aqueous species AsO(C6H4O2)(OH)²⁻, trigonal pyramidal, singlet, ligand bound by 1 phenolic O; ligand, in any protonation state: catecholate / ωB97M-V/SMD//B3LYP-D4 with no outer waters / As charge in Knizia's intrinsic atomic orbital scheme: 1.22 e / net IAO charge of the catecholate ligand: -1.44 e / IAO partial charge of the OH ligand: -0.60 e / IAO partial charge on the oxo oxygen: -1.17 e / q_IAO(most positive H): 0.350 e